(0001)-oriented β-Si3N4 with 6.0 NH2 and 6.0 NH surface species per nm², band of the antisymmetric N-C stretch of CH3 bonded to N (one mode per cell) at the reacting site after the step N-H* + SiMe3(NMe2) → N-SiMe2(NMe2)* + CH4, in-plane cell area of 1.5 nm² / PBEsol (remark: not checked against measurements; the product may have lower forms) / infrared intensity I_⊥ (per cell, field perpendicular to the surface plane): 3.4 km/mol
bare W(110) surface, band of the bend of CH bonded to two C and two W (mixed with the bend of CH bonded to two C and W; the 5th highest in wavenumber of 5 such; one mode per cell) at the reacting site after the step RuCp2 → Ru(C5H5)* + C5H5*, in-plane cell area of 1.1 nm² / PBEsol (remark: not checked against measurements; the product may have lower forms) / infrared intensity I_⊥ (per cell, field perpendicular to the surface plane): 0.0 km/mol
bare Mo(110), band of the rock of CH3 bonded to three Mo (the higher in wavenumber of 2 such; one mode per cell) at the reacting site after the step OMe* → O* + CH3* (earlier: OMe is adsorbed alone), 1.1 nm² cell / r2SCAN+rVV10 (remark: not checked against measurements; the product may have lower forms) / infrared intensity I_⊥ (per cell, field perpendicular to the surface plane): 0.0 km/mol
hydroxylated α-cristobalite SiO2(101) (single silanols, 4.9 OH/nm²), band of the antisymmetric deformation of CH3 bonded to N (4 modes per cell) at the reacting site after the step O-HfCl3* + Me2NNH2 → O-HfCl2(NHNMe2)* + HCl (earlier: HfCl4 binds at O-H and loses Cl as HCl), in-plane cell area of 1.6 nm² / rev-vdW-DF2 (remark: not checked against measurements; the product may have lower forms) / infrared intensity I_⊥ (per cell, field perpendicular to the surface plane): 14 km/mol
hydroxylated α-Al2O3(0001) surface with 15.3 bridging OH groups per nm², band of the O-H stretch of OH bonded to Mo (one mode per cell) at the reacting site after the step O-MoCl4* + H2O → O-MoCl3(OH)* + HCl (earlier: MoCl5 binds at O-H and loses Cl as HCl), in-plane cell area of 1.4 nm² / PBEsol (remark: not checked against measurements; the product may have lower forms) / infrared intensity I_⊥ (per cell, field perpendicular to the surface plane): 0.1 km/mol
Si(100)-(2×1), with one H on each dimer atom, band of the skeletal bend at C bonded to three C and Hf (mixed with the skeletal bend at CH bonded to two C and Hf; the higher in wavenumber of 2 such; 2 modes per cell) at the reacting site after the step Si-H* + Hf(MeCp)2Me(OMe) → Si-Hf(MeCp)2(OMe)* + CH4, 1.2 nm² cell / PBEsol (remark: not checked against measurements; the product may have lower forms) / infrared intensity I_⊥ (per cell, field perpendicular to the surface plane): 0.0 km/mol
bare Ru(0001) surface, band of the up-and-down vibration of H bonded to three Ru (2 modes per cell) at the reacting site after the step SiH2Cl* → SiH2* + Cl* (earlier: SiH2Cl2 dissociates at its bond to Cl), in-plane cell area of 1.0 nm² / rev-vdW-DF2 (remark: not checked against measurements; two H had left the Si atom beforehand, which the equation doesn't show; the product may have lower forms) / infrared intensity I_⊥ (per cell, field perpendicular to the surface plane): 0.3 km/mol
hydroxylated monoclinic HfO2(-111), with 2.3 terminal OH and 2.3 bridging OH per nm², band of the O-H stretch of hydrogen-bonded OH bonded to two Hf (one mode per cell) at the reacting site after the step O-H* + RuCp2 → O-Ru(C5H5)* + CpH, 1.3 nm² cell / rev-vdW-DF2 (remark: not checked against measurements; the product may have lower forms) / infrared intensity I_⊥ (per cell, field perpendicular to the surface plane): 21 km/mol
amorphous InGaZnO4 with 6.9 OH/nm², band of the bend of OH bonded to Ga and In (the higher in wavenumber of 2 such; one mode per cell) at the reacting site before the step O-H* + Si(OEt)4 → O-Si(OEt)3* + EtOH, in-plane cell area of 1.2 nm² / PBEsol (remark: not checked against measurements; one small patch, and a learned potential made the glass; rough, from few k-points) / in-plane infrared intensity I_x + I_y per cell: 140 km/mol